Simulation summary

We ran DFT-HSE06 on MgMoO₄ (C2/c) (remark: doubtful) and found that its hole mass (harmonic mean over directions) is 1.441 m_e.

When Cd₄Hg₂S₂SeTe₃ (Cm) (cell parameters taken from Hg₂Zn₄S₂Te₃Se) is calculated with DFT (LDA) (remark: doubtful: a control may not isolate what it is meant to, or may not be quite as described), the calculated band gap is 0.00 eV.

When AlCu₄Lu₅ (P4/mmm) is calculated with DFT-HSE06, the calculated band gap is 0.00 eV.

We ran DFT-r2SCAN on MnPt2Pd8 (C2/m) (spins alternating (010) planes) and found that its magnetic moment is 0.00 μB per atom.